Simulation summary

Ag4Co3IrTe8 [R-3m] by r2SCAN (remark: doubtful: the cell and its end members may not have kept one structure) → formation energy referenced to the R-3m phases of AgIrTe₂ and AgCoTe₂ 7.969 meV atom⁻¹